Simulation summary

* Si(111) covered by 1 ML F (one per top Si atom), etch step (*Si)3SiF + HF(g) → (*Si)2SiF2 + *SiH (HF breaking the Si-Si back bond), 1.15 nm² surface cell: RPBE//r²SCAN+rVV10 (remark: r2SCAN+rVV10 missed its lab check on barriers) activation barrier relative to the adsorbed state 1.76 eV, transition-state energy vs. reactants at infinite separation 1.93 eV, transition-state energy relative to the final state, ETS − EFS 1.83 eV, effective barrier, defined as the largest rise from any state to a later state 1.93 eV
* α-cristobalite SiO₂(101) with 4.9 single Si-OH groups per nm², reaction O-Ta(NMe2)4* + H → O-Ta(NMe2)3(NMeCH2)* + H2 (hydrogen abstraction by a radical; following O-H* + Ta(NMe2)5 → O-Ta(NMe2)4* + HNMe2; the grafted Ta is bonded to one O of the surface), 1.63 nm² surface cell: ωB97M-V//r²SCAN+rVV10 (remark: not checked against measurements) activation barrier relative to the adsorbed state 0.07 eV, saddle-point energy relative to the separated reactants 0.24 eV, reverse barrier height with respect to the products in their adsorbed state 0.91 eV, ΔE‡_overall, largest rise from any state to a subsequent one, desorption step included 0.24 eV